Calculated properties

We ran DFT (PBEsol) on Rb2Sb2Al2O7 (space group #164) and found that its atomic volume is 18 A^3/atom.